Computed values

orthorhombic MgMn2MoO6 in Pna2_1 by r²SCAN+U -> formation energy -2.20 eV/atom
orthorhombic Nb2HgZn2Al2Si2 in Cmcm by r2SCAN -> formation energy -0.27 eV/atom
tetragonal Ba2MnSi2O7I in P4bm by HSE06 -> formation energy -2.68 eV/atom
orthorhombic CaVC in Cmcm, no spin by r2SCAN -> formation energy -0.33 eV/atom
CuTiSbS4 in Pnma by r²SCAN+rVV10 -> formation energy -0.83 eV/atom
monoclinic LiCuMgCrO4 in P2/m by r²SCAN+U -> formation energy -2.12 eV/atom
trigonal La2Re3O9 in P-3c1 by HSE06 -> formation energy -2.19 eV/atom
orthorhombic SrCu2O3 in Cmmm by r²SCAN+U -> formation energy -1.59 eV/atom